Computed values

With r2SCAN, we obtain for grain boundary diffusion of N along the Σ3(111)[1-10] symmetric tilt boundary of fcc Ir (remark: this method missed its lab check) an energy of the segregated solute minus that at its most stable site in bulk Ir of -0.08 eV.